Calculated properties

r2SCAN ΔSCF predicts that an O atom (neighbours Ga at 1.82 Å (which has 4 O), Ga at 1.86 Å (4 O), In at 2.42 Å (5 O); 2.65 Å from the defect) at an O vacancy holding one H (charge -1; as H on metal; the missing O was bonded to 2 In, 1 Ga and 1 Zn; nearest metals Zn at 1.9 Å, In at 2.3 Å, In at 2.3 Å, Ga at 2.5 Å and In at 3.4 Å) in amorphous In-Ga-Zn oxide (In:Ga:Zn = 1:2:1) (remark: not checked against measurements; a learned potential made the glass; it may ionize in a larger cell; metals trap two of the electrons, and in HSE06 such forms are almost never as stable as charge +1; without the cell's charged background, about 0.2 eV higher per unit of positive charge) has an O 1s chemical shift in binding energy, referenced to the average of all O sites in the defect-free film of -0.38 eV.

PBEsol ΔSCF on HSE06 geometries gives an O atom (bonded to 2 Al at 1.72 Å with an angle of 133°; 2.8 Å from the defect's centre; 2.1 Å into the amorphous Al2O3 from the interface) at an O vacancy with added N (charge -1; 1.8 Å into the amorphous Al2O3 from the interface) in a stack of amorphous Al$_2$O$_3$/amorphous InGaZnO$_4$ heterostructure (remark: atoms' shifts narrowly missed their lab check; one small model of the interface) an O 1s core-level shift relative to the same atom in the defect-free structure of -0.59 eV, an initial-state term of ΔE$_B$(O 1s) relative to the same atom in the defect-free model of -0.49 eV and a contribution of final-state screening to the oxygen 1s XPS shift compared with the same atom without the defect of -0.10 eV.

r2SCAN ΔSCF predicts that an O atom (neighbours Zn at 1.89 Å (which has 4 O), Zn at 1.92 Å (4 O), Zn at 1.94 Å (3 O), Zn at 2.14 Å (4 O); 3.03 Å from the defect) at interstitial H (charge -1; as H on metal; nearest metals Zn at 1.6 Å, Zn at 2.0 Å, Zn at 2.7 Å, Zn at 2.9 Å and Zn at 3.0 Å) in amorphous Ga-Zn oxide (Ga:Zn = 1:2) (remark: not checked against measurements; a learned potential made the glass; usually not the lowest form at this charge; includes a lasting rearrangement of the glass; without the cell's charged background, about 0.2 eV higher per unit of positive charge) has an O 1s chemical shift in binding energy, referenced to the average of all O sites in the defect-free film of -0.12 eV.

r2SCAN ΔSCF on HSE06 geometries gives an O atom (bonded to 2 Si at 1.67 Å with an angle of 164°; 2.7 Å from the defect's centre; 2.8 Å into the amorphous SiO2 from the Si/SiO2 interface at the channel's lower face) at interstitial H (charge +1; 2.8 Å into the amorphous SiO2 from the SiO2/Hf0.5Zr0.5O2 interface nearest the channel's lower face) in a stack of Hf$_{0.5}$Zr$_{0.5}$O$_2$/SiO$_2$ gate stack on Si(001) (remark: atoms' shifts narrowly missed their lab check; one small model of the interface) an O 1s core-electron binding energy (CEBE) minus its mean inside the amorphous SiO$_2$ on the channel's top face without the defect of 0.86 eV.

r2SCAN ΔSCF on HSE06 geometries gives an O atom (bonded to 1 Si at 1.61 Å and 1 Hf at 2.02 Å with an angle of 149°; 3.3 Å from the defect's centre; 0.2 Å into the amorphous SiO2 from the interface) at interstitial O (charge 0; 0.3 Å into the amorphous HfO2 from the interface) in a stack of amorphous HfO$_2$/amorphous SiO$_2$ heterostructure (remark: atoms' shifts narrowly missed their lab check; one small model of the interface; a lower structure may be missing; includes this model's interface dipole) an O 1s chemical shift from the average binding energy in the bulk-like region of the amorphous HfO$_2$ in the absence of the defect of 0.31 eV.

PBEsol ΔSCF on HSE06 geometries predicts that an O atom (bonded to 3 Al at 1.85 to 1.89 Å; 2.8 Å from the defect's centre; 3.5 Å into the amorphous Al2O3 from the interface at the N face (000-1) of GaN) at interstitial H (charge +1; 5.3 Å into the amorphous Al2O3 from the interface at the N face (000-1) of GaN) in a stack of Al$_2$O$_3$-covered GaN(0001) (remark: atoms' shifts narrowly missed their lab check; one small model of the interface; the glass has partly ordered; includes a wider rearrangement of the stack) has an O 1s core-level shift relative to the same atom in the defect-free structure of 0.34 eV, an initial-state term of ΔE$_B$(O 1s) relative to the same atom in the defect-free model of 0.45 eV and a contribution of final-state screening to the oxygen 1s XPS shift compared with the same atom without the defect of -0.11 eV.

r2SCAN ΔSCF on r2SCAN+rVV10 geometries gives an O atom (in O2; bonded to O, and to Ga of the surface) of reacted O3 (split into O2 (on As and Ga) and O (on As and Ga)) on clean (110)-oriented In$_{0.5}$Ga$_{0.5}$As surface (surface coverage 0.69 nm⁻²) (remark: not checked against measurements; the alloy is an ordered stand-in; other products may be lower; less sure, as electrons probably drifted into a level that the hole pulls down) an O 1s CLS vs. O bonded to 2 O in gas-phase O$_3$ of -11.35 eV and a screening contribution to the O 1s CLS vs. O bonded to 2 O in gas-phase O$_3$ of -4.51 eV.

HSE06 ΔSCF on r2SCAN+rVV10 geometries gives an O atom (in O2Ru; bonded to Ru, and to Si of the surface) of reacted RuO4 (split into ORu (on Si) and 3 × O (on Si)) on NH$_2$- and H-passivated Si(100)-2×1 (one of each per dimer, NH$_2$ lining one side of the row and H the other) (surface coverage 0.85 nm⁻²) (remark: not checked against measurements; other products may be lower) a chemical shift ΔE$_b$ of the oxygen 1s binding energy relative to oxygen bonded to ruthenium in RuO$_4$ vapour of -5.80 eV.